Calculated properties

At the HSE06 level, Hg(Cu) in 2H-CuYO2 [P6_3/mmc, #194] (1/8 substitution) shows a lattice constant a of 3.524 Å, a lattice constant c of 11.62 Å, a mean distance from the doped site to its 2 nearest neighbours of 2.190 Å and a change in volume per atom of 1.917 %.